Computed values

According to MS1, AuAg2Sn3 (P6_3/mmc, No. 194) has a DOS near EF (about ±0.4 eV) of 0.345 states/eV per atom. At the MGGAC level, TaW4TiN6 (P-6m2) shows a DOS near EF (about ±0.4 eV) of 0.406 states/eV per atom.